With PBE0, we obtain for Cs2AgF4 (Cmce) an Ag spin magnetic moment ms of 0.61 Bohr magnetons.